Computed values

At the r2SCAN+rVV10 level, the etch step (*O)3SiCl + HCl(g) + H2O(g) → (*O)2SiCl2 + *OH + H2O(g) (HCl breaking the Si-O back bond, with H2O as the proton's relay) on hydroxylated (101) face of α-cristobalite (SiO2) bearing 4.9 Q³ silanols per nm² (lateral cell size: 1.63 nm²) (remark: not checked against measurements) shows an overall reaction energy (isolated reactants to isolated products) of 0.91 eV, a reaction energy from separated reactants to separated products at the most favorable site found of 0.08 eV and an energy of the adsorbed products relative to the separated reactants of 0.47 eV.
According to HSE06, Mg on Ga's site next to Mg on Ga's site in beta-Ga2O3 (C2/m) (charge 0, spin 1, on the Ga site with 4 O at a mean 1.84 Å and the Ga site with 6 O at a mean 2.00 Å, about C1 symmetry, nucleus: Mg with 4 O at 1.87 to 1.99 Å, part of the defect, 1.97 Å from the atom with the most spin) (remark: the isotropic part lacks core polarization) has a ²⁵Mg isotropic hyperfine coupling constant of 2.99 MHz and an axial component b of the ²⁵Mg hyperfine tensor (A∥ = A_iso + 2b) of 0.12 MHz.
At the DD-PBE0 on HSE06 geometries level, a N_O-Hf_La pair in A-type lanthanum(III) oxide (charge +1, spin 1/2, on the O site with 6 La at a mean 2.73 Å, about C1 symmetry, nucleus: La with 6 O at 2.35 to 2.75 Å and 1 N at 2.82 Å, 2.82 Å from the atom with the most spin) (remark: this charge is never the stable one) shows a ∫(ρ↑ − ρ↓) dV over the atom's Voronoi cell of 0.013 electrons.
According to rev-vdW-DF2, the band of the N-H stretch of weakly hydrogen-bonded NH bonded to Hf and Si (one mode per cell) at the reacting site after the step N-Hf(NH2)(NMe2)2* + NH3 → N-Hf(NH2)2(NMe2)* + HNMe2 (earlier: Hf(NMe2)4 binds at N-H and loses NMe2 as HNMe2, then NH3 replaces the grafted group's NMe2 with NH2, releasing HNMe2) on β-Si3N4(0001) surface terminated with 6.0 NH2 and 6.0 NH per nm² (slab model with a cell area of 1.5 nm²) (remark: the product may have lower forms) has an average interatomic distance in the bonds that stretch of 1.022 Å.
According to r2SCAN+rVV10//rev-vdW-DF2, AlClI2* → AlI2* + Cl* on θ-CuAl2(101) (Al/Cu-terminated) (remark: the same calculation in rev-vdW-DF2 missed its lab check) has an energy barrier for the surface reaction from the adsorbed initial state of 0.20 eV and a saddle-point energy with respect to the gaseous reactant of -1.91 eV.
According to HSE06, a vacancy on the P site near the interface of Al2O3 and In-terminated InP (001) (2.0 Å into the InP from interface 1, the upper cation-terminated (001) face of InP against Al2O3, site bonded to 4 In) (remark: one site in one model; a charge may be bound only by the small cell; this method missed its lab check) has an isotropic hyperfine coupling constant A_iso of the 115In nucleus with the most spin density, charge state 0 of 3259.5 MHz.
At the LDA level, polar orthorhombic (Pca21) HfO2 with N on 3.12% of the anion sites and H on 3.12% of the anion sites (stress-free, Hf32O60N2H2 cell, uniform polarization reversal with oxygen crossing the cation planes, through Pbcm) (remark: not checked against measurements) shows a barrier height for polarization switching of 159.7 meV per formula unit, an energy of the polarization-reversed state with respect to the starting state, for a fixed dopant arrangement of 13.9 meV per formula unit and a half the switched polarization along c of 66.1 μC/cm2.
At the r2SCAN+rVV10 + harmonic transition-state theory on rescaled r2SCAN geometries and vibrations level, N migration by the interstitial mechanism in RuTi (Pm-3m) (under 1 bar of N2, as if the solution stayed dilute and no compound formed) (remark: not checked against measurements; beyond the dilute limit, so only a formal value) shows a log10 P (permeability in atoms/m/s, T = 100 °C) of -5.4.
At the r2SCAN+rVV10//rev-vdW-DF2 level, Al(CH3)2Cl adsorbed on the CH3-precovered (7.5 nm⁻²), Al/Ni-terminated NiAl(110) surface (periodic surface cell of 0.94 square nanometres) (remark: the same calculation in rev-vdW-DF2 missed its lab check on clean surfaces; an adsorbed state may be short-lived; the layer has a lower arrangement that the search missed) shows a chemisorption or physisorption energy (negative if bound) of -0.60 eV.
According to LDA, AbC/BcA-stacked SnSSe over SnS2 (S, Sn and Se planes from the bottom up) (stacking notation starts at the bottom, capitals mark anions, common in-plane lattice imposed on the layers) (remark: not checked against measurements) has a valence band maximum with respect to the top-surface vacuum level of -6.009 eV and a vacuum-aligned CBM (top-side vacuum reference) of -5.460 eV.
At the r2SCAN ΔSCF on r2SCAN+rVV10 geometries level, a surface Ti atom (bonded to 5 O, and to O of the adsorbate; 0.6 Å below the adsorbate-free surface's top heavy atom) beside intact adsorbed AlMe2(OiPr) on bare anatase TiO2(101) (coverage 0.86 per nm²) (remark: its lab check passed, but had no case like this; its calibration, in a metal, may not carry over; less sure, as electrons probably drifted into a level that the hole pulls down; less sure for a transition metal in a compound) shows a BE(Ti 2p3/2) relative to E_vac of the surface prior to adsorption (single-line experimental calibration) of 463.35 eV.
According to DD-PBE0 on HSE06 geometries, a Li_Al-Ca_Al pair in wurtzite aluminum nitride (charge -2, spin 1/2, about Cs symmetry, nucleus: Li with 4 N at 1.98 to 2.07 Å, part of the defect, 2.07 Å from the atom with the most spin) has a contact hyperfine coupling to the lithium-7 nucleus of -3.51 MHz, a dipolar HFCC A_dip of ⁷Li (A∥ = A_iso + 2A_dip) of 2.60 MHz, a nuclear quadrupole coupling constant of lithium-7 of -0.20 MHz and a ∫(ρ↑ − ρ↓) dV over the atom's Voronoi cell of 0.003 electrons.
According to r2SCAN, an O atom (bonded to 2 In and 1 Ga; 3.42 Å from the defect) at interstitial H (charge +1; as a hydroxyl; nearest metals Zn at 2.6 Å, In at 2.6 Å, In at 2.7 Å, Zn at 2.9 Å and Ga at 3.2 Å) in amorphous InGaZnO4 (cooled at 270 K/ps) (remark: such values missed their lab check; a learned potential made the glass; includes a lasting rearrangement of the glass) has an oxygen-17 quadrupolar coupling C_Q of 5.53 MHz and a quadrupolar asymmetry of 0.10.
At the r2SCAN level, vacancy-mediated migration of vanadium in tungsten disilicide (I4/mmm) (substituting for W, as a complex with a vacant W site) shows a Bader charge on V at the saddle point of 0.84 e, a m_V at the TS of 0 Bohr magnetons, a relaxation volume at the saddle point of 5.7 Å^3 and a minimum V-Si distance at the transition state of 2.42 Å.
At the r2SCAN+rVV10 level, zinc blende ZnS with Ca on 25% of the cation sites (stress-free, one quasi-random Zn36Ca12S48 cell) shows an average effective coordination number of Zn of 4.0, a mean bond length around Zn of 2.345 Å, an average effective coordination number of Ca of 4.1, a mean bond length around Ca of 2.684 Å, an average effective coordination number of S of 3.6 and a mean bond length around S of 2.384 Å.
According to r2SCAN + defect scattering theory, O at a vacancy of Au near Au on Al's site in AuAl (P21/m) (replacing one 2e Al atom whose nearest neighbor is Au at 2.61 Å, cell with β = 92°) (remark: not checked against measurements; less reliable, as a host atom has left its site; may depend on the cell's size) has an isotropic average of the dilute-limit defect resistivity per at.% of 30.4 μΩ cm per at.%, an a-axis residual resistivity per atomic percent in the dilute limit of 44.8 μΩ cm per at.%, a b-axis residual resistivity per atomic percent in the dilute limit of 28.2 μΩ cm per at.% and a dilute-limit defect resistivity per at.% for current along c of 18.2 μΩ cm per at.%.
According to r2SCAN on HSE06 geometries, a V_O-Mg_Zr pair in m-zirconium oxide (charge -1, spin 1/2, on the O site with 3 Zr at a mean 2.09 Å, about C1 symmetry, nucleus: Mg with 6 O at 2.04 to 2.36 Å, part of the defect, 4.22 Å from the atom with the most spin) has a ²⁵Mg nuclear quadrupole coupling constant of 7.74 MHz and a ∫(ρ↑ − ρ↓) dV over the atom's Voronoi cell of 0.049 electrons.
At the r2SCAN level, the point defect Cl_i in elemental silver (Fm-3m) (in equilibrium with HCl and H2 at 1 bar each, compound phases excluded) (remark: not checked against measurements) shows a log10 of the chlorine solubility (atoms per host atom) at 100 °C of -45.7, a log10 of the chlorine solubility (atoms per host atom) at 400 °C of -27.5 and a log10 of the chlorine solubility (atoms per host atom) at 800 °C of -19.0.
According to DD-PBE0 on r2SCAN geometries, an extra Rh atom in amorphous La2Si2O7 (mean over cells' lowest sites) (remark: not checked against measurements; a learned potential made the glass) has an ε(+3/+2) − Ev of 2.53 eV, an ε(+2/+1) − Ev of 3.36 eV, an ε(+1/0) − Ev of 4.38 eV and an ε(0/−1) − Ev of 4.91 eV.
At the r2SCAN level, C replacing O, with added F, close to the interface of the a-SiO2/a-InGaZnO4 heterostructure, model no. 2 (in the amorphous InGaZnO4, 3.7 Å away from interface 1) (remark: one site in one model; one charge is only metastable; the glass itself may hold the carrier; includes a wider rearrangement of the stack; an unsure charge correction; the same calculation in HSE06 missed its lab check) shows a +5/+3 trap level above the valence band edge of amorphous InGaZnO4 of 1.80 eV, a +4/+3 trap level above the valence band edge of amorphous InGaZnO4 of -0.01 eV and a +3/+1 trap level above the valence band edge of amorphous InGaZnO4 of 2.27 eV.
According to ωB97M-V/SMD//B3LYP-D4, the aqueous-phase hydrolysis of the In-N linkage by water in the InCl2(H2O)-NHIn(OH)2(H2O) cluster representing InN (neat H₂O, hydrolytic route, 3 added explicit H₂O) (remark: this method missed its lab check; includes the metal's uptake of water; the metal may hold too few waters; forms with a further bridge, which can be much lower, were left out) has a ΔG of the reactant complex vs. separated reactants (25 °C) of -30.2 kJ/mol, a Gibbs energy of the transition state relative to the separated reactants (In-N breaks and 2 H transfers, 25 °C) of 29.7 kJ/mol and a relative Gibbs energy of the post-reaction complex (25 °C, separated reactants as zero) of -50.3 kJ/mol.
According to rev-vdW-DF2, Al(CH3)3* + CuCl* → Al(CH3)3Cl* + Cu* on Al/Cu-terminated η2-CuAl(001) (b < c < a setting) (remark: this method puts whole depositions too far uphill) has a reaction energy relative to isolated adsorbed species, without coadsorbate interactions of 0.47 eV.
At the transition-state theory on HSE06-D3(BJ)//r2SCAN+rVV10 level, the etch step (*Si)Si(OH)3 + HF(g) → *SiH + SiF(OH)3(g) (HF breaking the last Si-Si back bond; once the site has reacted with 2 H2O) on slab of Si(110) whose top-layer atoms are each capped with one H (lateral cell size: 1.25 nm²) (remark: r2SCAN+rVV10 missed its lab check on barriers) shows a log10 of the elementary-step rate per free surface site in s⁻¹ from the gas at p = 1 Torr and T = 25 °C of -17.9, a log10 of the elementary-step rate per free surface site in s⁻¹ from the gas at p = 1 Torr and T = 250 °C of -9.0, a log10 of the elementary-step rate per free surface site in s⁻¹ from the gas at p = 1 Torr and T = 600 °C of -4.3, a log10 k (k in s⁻¹, reaction from the adsorbed state, 25 °C) of -15.1, a log10 k (k in s⁻¹, reaction from the adsorbed state, 250 °C) of -3.4 and a log10 k (k in s⁻¹, reaction from the adsorbed state, 600 °C) of 2.9.
At the r2SCAN ΔSCF level, a Ga atom (with a share of the trapped electrons; neighbours O at 1.87, 1.91 and 1.96 Å; nearest metal Ga at 2.66 Å; 1.73 Å from the defect) at an O vacancy (charge 0; the missing O was bonded to 1 In and 2 Ga; nearest metals Ga at 1.5 Å, Ga at 1.7 Å, In at 2.2 Å, Ga at 3.5 Å and Ga at 3.6 Å) in amorphous oxide of In and Ga in the atomic ratio 1:5 (remark: not checked against measurements; a learned potential made the glass) shows a Ga 2p chemical shift in binding energy, referenced to the average of all Ga sites in the defect-free film of -0.38 eV.